Simulation summary

| Crystal | Space group | Method | Cell volume per atom [A^3/atom] |
|---|---|---|---|
| orthorhombic Sc-Ti-Cu compound ScTiCu | Cmmm, #65 | DFT (PBEsol) | 16.7 |